Within rMS-RPBEl, the intermetallic ScIrGa2 (110) surface (Cmcm, no. 63) (11.5 Å thick film) is found to have an electronic density of states near the Fermi level (within about 0.2 eV) of 0.486 states/eV per atom.
A (110) film of RhCu4Al5 (about 9 Å thick ({310} on the underlying cubic axes), with Ag for the outermost Cu) was studied in AM05, where its electronic density of states near the Fermi level (within about 0.2 eV) equals 0.342 states/eV per atom.